Simulation summary

With r²SCAN, we obtain for Fr2(NO2)(NO3) (space group Ima2) a mean atoms-in-molecules (AIM) charge on Fr of 0.93 e, a mean atoms-in-molecules (AIM) charge on N of 0.67 e and a mean atoms-in-molecules (AIM) charge on O of -0.64 e.

Calculations on C32H28N6NiO4 (space group P-1) with r2SCAN+rVV10 yield a mean atoms-in-molecules (AIM) charge on N of -0.71 e, a mean atoms-in-molecules (AIM) charge on H of 0.06 e, a mean atoms-in-molecules (AIM) charge on Ni of 1.25 e, a mean atoms-in-molecules (AIM) charge on C of 0.12 e and a mean atoms-in-molecules (AIM) charge on O of -0.63 e.

Calculations on Rh3FeLi2O8 (space group No. 166) with r2SCAN+U yield a mean atoms-in-molecules (AIM) charge on Li of 0.91 e, a mean atoms-in-molecules (AIM) charge on Fe of 1.88 e, a mean atoms-in-molecules (AIM) charge on Rh of 1.53 e and a mean atoms-in-molecules (AIM) charge on O of -1.04 e.

With r²SCAN, we obtain for Co2Ge (space group No. 62) a mean atoms-in-molecules (AIM) charge on Co of -0.04 e and a mean atoms-in-molecules (AIM) charge on Ge of 0.07 e.

Calculations on CaNaCs2Br5 (space group No. 36) with r2SCAN+rVV10 yield a mean atoms-in-molecules (AIM) charge on Cs of 0.83 e, a mean atoms-in-molecules (AIM) charge on Na of 0.87 e, a mean atoms-in-molecules (AIM) charge on Ca of 1.58 e and a mean atoms-in-molecules (AIM) charge on Br of -0.82 e.

With r²SCAN, we obtain for pyrochlore Ta2Sn2O7 a mean atoms-in-molecules (AIM) charge on Sn of 1.51 e, a mean atoms-in-molecules (AIM) charge on Ta of 3.03 e and a mean atoms-in-molecules (AIM) charge on O of -1.30 e.

With r2SCAN+rVV10, we obtain for BaK2Rb3Br6 (space group No. 12) a mean atoms-in-molecules (AIM) charge on Rb of 0.81 e, a mean atoms-in-molecules (AIM) charge on K of 0.83 e, a mean atoms-in-molecules (AIM) charge on Ba of 1.29 e and a mean atoms-in-molecules (AIM) charge on Br of -0.89 e.

Calculations on SnIr2Mg8 (space group No. 71) with r²SCAN yield a mean atoms-in-molecules (AIM) charge on Mg of 1.50 e, a mean atoms-in-molecules (AIM) charge on Ir of -4.49 e and a mean atoms-in-molecules (AIM) charge on Sn of -3.01 e.